Calculated properties

formula	case	theory	remark	out-of-plane IR intensity per cell [km/mol]
hydroxylated (101) face of α-cristobalite SiO2 with 4.9 OH nm⁻² present as single silanols	band of the bend of OH bonded to Si and Y (one mode per cell) at the reacting site after the step Y-O-H* + HfCl4 → Y-O-HfCl3* + HCl (earlier: YCp3 binds at O-H and loses Cp as CpH, then H2O replaces the grafted group's Cp with OH, releasing CpH (twice)), cell area 1.6 nm²	rev-vdW-DF2	not checked against measurements; one OH had gained or lost an atom beforehand, which the equation doesn't show; the product may have lower forms	52